Calculated properties

Q: What does HSE06 give for the (001) surface plane of tetragonal CuBa₂O₄ (No. 139) (film thickness 19.1 Å)?
A: The theoretical E_gap is 0.00 eV.

Task: estimate the HSE06 result for monoclinic ZrLi₂Na₂O₄ (No. 12).
Answer: theoretical E_gap 5.04 eV

Q: What does HSE06 give for orthorhombic Zn₃MgCsAs₃ (No. 25)?
A: The theoretical E_gap is 1.00 eV.

Task: estimate the HSE06 result for the (110) surface plane of tetragonal CoFe₂ (No. 139) (film thickness 4.0 Å).
Answer: theoretical E_gap 0.00 eV

Task: estimate the PBEsol result for Sr4Hf4O11 (Pmm2) (remark: doubtful: the gap is so narrow that the bands may be crossed or inverted).
Answer: theoretical E_gap 0.09 eV

Q: What does HSE06 give for monoclinic CdMg₂HgTe₄ (No. 8)?
A: The theoretical E_gap is 1.38 eV.

Task: estimate the HSEsol result for the (010) surface plane of monoclinic ZrHf₂Sc₃N₆ (No. 12) (film thickness 4.8 Å).
Answer: theoretical E_gap 0.00 eV

Q: What does HISS+SOC give for Sn2GeTe3Se (Cm)?
A: The theoretical E_gap is 0.00 eV.

Task: estimate the TM result for a 2D sheet of monoclinic PdTiZr₂Te₈ (No. 6) (2L).
Answer: theoretical E_gap 0.00 eV

Q: What does PBEsol+DMFT give for the (001) surface plane of tetragonal CrTa₂ (No. 139) (film thickness 9.7 Å)?
A: The theoretical E_gap is 0.00 eV.

Task: estimate the PBEsol result for the (010) surface plane of monoclinic AlIn₂As₂Sb (No. 8) (film thickness 10.8 Å).
Answer: theoretical E_gap 0.72 eV

Q: What does r2SCAN give for a (010) film of TiPd (about 11 Å thick (on the ordered crystal's own axes), with Ni for the outermost Pd)?
A: The theoretical E_gap is 0.00 eV.

Task: estimate the LDA result for monoclinic Cu₂SiSe₃ (No. 9).
Answer: theoretical E_gap 0.47 eV

Q: What does HISS give for a (010) film of AlCu (about 8 Å thick (on the ordered crystal's own axes), with Sn for the outermost Al)?
A: The theoretical E_gap is 0.00 eV.

Q: What does HISS give for a 2D sheet of trigonal NiMn₂O₈ (No. 147) (number of layers: 1)?
A: The theoretical E_gap is 2.46 eV.

Task: estimate the PBEsol result for the (001) surface plane of cubic CuV₄Te₈ (No. 216) (film thickness 5.4 Å).
Answer: theoretical E_gap 0.00 eV

Task: estimate the PBEsol result for orthorhombic Sn₂Ge₃C (No. 44).
Answer: theoretical E_gap 0.00 eV

Task: estimate the HSE06 result for the (110) surface of MnGa2O4 (C2/m) (14.3 Å film) (remark: not the ground state).
Answer: theoretical E_gap 2.38 eV

Q: What does PBEsol give for rhombohedral GaIn₄MgO₈ (No. 160)?
A: The theoretical E_gap is 0.00 eV.

Task: estimate the HSE06 result for hexagonal WTaGe (No. 189).
Answer: theoretical E_gap 0.00 eV

Task: estimate the r2SCAN result for monoclinic BiGa₂SbS₄ (No. 10).
Answer: theoretical E_gap 0.00 eV

Task: estimate the HSE06 result for the (010) surface plane of orthorhombic AlAg₅ (No. 65) (film thickness 6.0 Å).
Answer: theoretical E_gap 0.00 eV

Q: What does HSE06 give for the (101) surface plane of tetragonal Sn₂Ni₄Ca (No. 140) (film thickness 10.9 Å)?
A: The theoretical E_gap is 0.00 eV.

Q: What does LDA give for orthorhombic Y₄BSe₃ (No. 65)?
A: The theoretical E_gap is 0.00 eV.